{"formula": "Ba2HfZrO6", "sg": "Fm-3m", "xc": "HSE06", "net magnetization [μ_B/atom]": 0.00}
{"formula": "MAX-phase niobium germanium carbide", "xc": "PBE", "volume per atom [A^3/atom]": 14.5}